BaZn2(AsO4)2 [P21/c], F on O's site, site 4e at 0.44 0.64 0.62, in the growth that favours it most by r2SCAN with HSE06 band edges -> defect formation energy at mid-gap 0.84 eV